Simulation summary

NaScCdF6 (P3); r2SCAN+SOC; theoretical band gap 6.1 eV
Al2S2IBr (Cm); rev-vdW-DF2; lowest zone-center optical phonon frequency (negative if imaginary) 37.18 cm-1
AlPS2Se2 (C2); WC; hole eff. mass (directional harmonic avg.) 0.745 m₀
ordered Zr0.75Ti0.25O2 (P-43m), +1.6% (001) biaxial strain, out-of-plane dimension fixed; DFT (r2SCAN); strain energy E_s 8.991 meV/atom; half-trace of the in-plane stress tensor (compression negative) 7.919 GPa